DFT results

crystal, symmetry, theory, V/N [Å^3/atom]
Ni3Ta7O20, P-1, DFT (r2SCAN), 11